crystal & symmetry & case & theory & near-Fermi-level density of states (DOS, window half-width ≈ 0.2 eV) [states/eV per atom] \\
\hline
Sr2Pt2InSn3 & No. 8 & (010) face, film thickness 8.9 Å & r²SCAN & 0.410 \\